* cubic GaInAgLa [#216], (110) facet, 12.6 Å film: HSE06 calculated band gap 0.00 eV
* Au5Pd4, (100) slab, about 8 Å thick ({110} on the underlying cubic axes), with Ag for the outermost Au: MGGAC calculated band gap 0.00 eV
* MnAsSe2S2 [P-1]: HSE06 calculated band gap 0.00 eV
* orthorhombic ScCa2O3 [#71], (001) facet, 9.9 Å film: HSE06 calculated band gap 0.00 eV
* CdS [R3m], (11-20) surface, 4.1 Å film: HSE12s calculated band gap 3.32 eV [lab value: bulk CdS (wurtzite, P63mc): band gap 2.42 eV (at Γ)]
* PtNiO2 [R-3m]: HSE06 (remark: not the ground state) calculated band gap 0.00 eV
* CsRbBr2F2 [I4mm], (100) surface, 6.2 Å film: HSE06 calculated band gap 2.46 eV
* cubic Mn2WSi [#225], (110) facet, 4.1 Å film: HSE06 calculated band gap 0.00 eV